Si–H bond of SiH(GeH₃)₂–H, a SiGe cluster model, cleaved by OH⁻ with N(CH₃)₄⁺ in water, 3 further explicit waters, etchant at 1 mol/L, its parts already together, associative path by LC-ωPBE-D3(BJ)/SMD//B3LYP-D4 (remark: this method missed its lab check; no saddle was found, so a constrained structure stands in for it) → G(TS2) − G(separated reactants) for the Si–H bond-breaking step at 25 °C 69.0 kJ/mol
aqueous cleavage of the Si-O bond of Si(CH3)2-O in the ring Si(CH3)2O(SiH2O) (a cluster model of a low-k organosilicate) by HF with H3O⁺, 3 further explicit waters, etchant at 1 mol/L, its parts already together, associative path by r2SCAN-D4/SMD//B3LYP-D4 (remark: this method missed its lab check; in ωB97M-V/SMD it lies below a neighboring minimum, so is no barrier from that side) → TS2 free energy referenced to the free reactants (H-transfer step, T = 25 °C) 29.8 kJ/mol